DFT results

Q: What does DFT-r2SCAN give for neutral Cr on the B site in tetragonal B₂Cr₃ (space group P4/mbm, no. 127) (30-atom supercell, B-rich conditions) (remark: doubtful)?
A: The E_f is 4.91 eV.